{"formula": "bare β-Ga2O3(010)", "case": "surface Ga atom (bonded to 3 O, and to N of the adsorbate; 0.1 Å below the adsorbate-free surface's top heavy atom; one of 2 alike) beside intact adsorbed SiMe2(NMe2)2, coverage 0.73 per nm²", "xc": "PBEsol ΔSCF on r²SCAN+rVV10 geometries", "remark": "its lab check passed, but had no case like this; the surface is metastable, as it has a lower form; at best metastable, as a reacted form is lower", "core-level Ga 2p3/2 binding-energy shift (relative to the substrate's own line) [eV]": 0.04}